Calculated properties

r2SCAN predicts that the IrPTe(001) surface in P2$_{1}$3, cubic (12.0 Å thin film) has an electron affinity (EA) of 4.57 eV.
MS2 predicts that a sheet of Hf4ZrSe10 in C2/m (2 layers) has an electron affinity (EA) of 5.09 eV.
LDA predicts that the K$_{5}$RbAs$_{2}$(11$\bar{2}$0) surface in P3m1, trigonal (5.8 Å thin film) has an electron affinity (EA) of 2.11 eV.
PBEsol gives the AlGa$_{3}$SeTe$_{5}$(010) surface in Cm, monoclinic (4.1 Å thin film) an electron affinity (EA) of 3.97 eV.
LDA gives the Al$_{2}$S$_{3}$(100) surface in C2/m, monoclinic (14.9 Å thin film) an electron affinity (EA) of 4.72 eV.
rev-vdW-DF2 gives a sheet of Sn$_{2}$S$_{3}$Se in Cm, monoclinic (2L) (remark: doubtful) an electron affinity (EA) of 5.70 eV.
HISS predicts that the CdSe(001) surface in P4$_{2}$/mnm, tetragonal (8.6 Å thin film) has an electron affinity (EA) of 3.91 eV. As measured, CdSe (wurtzite, P63mc) has an electron affinity of 4.95 eV (300 K).
PBEsol predicts that the Pb$_{3}$MgS$_{2}$Se$_{2}$(11$\bar{2}$0) surface in R3m, rhombohedral (6.2 Å thin film) has an electron affinity (EA) of 3.96 eV.
r2SCAN+rVV10 predicts that the In$_{2}$Sr$_{2}$O$_{5}$(100) surface in C2/m, monoclinic (19.2 Å thin film) has an electron affinity (EA) of 2.27 eV.
PBEsol+U+SOC predicts that Sc incorporated on the Np sublattice in a sheet of NpSeO$_{5}$ (1 of 4 replaced) has an electron affinity (EA) of 6.17 eV.
HSEsol+SOC predicts that the Ti$_{2}$Al$_{2}$BaO$_{8}$(10$\bar{1}$1) surface in P$\bar{3}$, trigonal (4.1 Å thin film) has an electron affinity (EA) of 1.96 eV.
HSE06 predicts that the MoAl$_{2}$O$_{6}$(001) surface in P4$_{2}$/mnm, tetragonal (12.9 Å thin film) has an electron affinity (EA) of 3.44 eV.
HSE12s predicts that the SnNaF$_{2}$Br(010) surface in P2$_{1}$/m, monoclinic (8.1 Å thin film) has an electron affinity (EA) of 2.01 eV.
SCAN predicts that a sheet of Mo2Te2SeS (remark: doubtful) has an electron affinity (EA) of 3.92 eV.
HSE06 predicts that the wolframite-type NbScO$_{4}$(010) surface (5.7 Å thin film) has an electron affinity (EA) of 3.26 eV.
r2SCAN+rVV10 predicts that the (100) surface of Sr4PbSe5 in I4/m (4.9 Å film) has an electron affinity (EA) of 3.12 eV.
PBEsol predicts that the zircon-type HoAsO$_{4}$(110) surface (5.0 Å thin film) has an electron affinity (EA) of 6.07 eV.
PBEsol gives the CuCsBr$_{3}$(100) surface in I4/mmm, tetragonal (14.6 Å thin film) an electron affinity (EA) of 5.65 eV.
r2SCAN+rVV10 gives the NbCuK$_{2}$Se$_{4}$(010) surface in Fddd, orthorhombic (16.7 Å thin film) an electron affinity (EA) of 3.57 eV.
r2SCAN+D3(BJ) gives the Lu$_{2}$Ge$_{2}$O$_{7}$(110) surface in C2/m, monoclinic (10.7 Å thin film) an electron affinity (EA) of 2.87 eV.
PBEsol predicts that the AlBiO$_{3}$(001) surface in Pcca, orthorhombic (9.8 Å thin film) has an electron affinity (EA) of 3.92 eV.
PBEsol gives the GaNa$_{4}$I$_{5}$(010) surface in C2/m, monoclinic (9.1 Å thin film) an electron affinity (EA) of 2.17 eV.
r2SCAN gives the Ga$_{5}$As$_{2}$Sb$_{3}$(100) surface in I$\bar{4}$m2, tetragonal (8.4 Å thin film) an electron affinity (EA) of 4.01 eV.
HSE06 gives the KAsF$_{6}$(010) surface in C2/m, monoclinic (11.5 Å thin film) an electron affinity (EA) of 2.90 eV.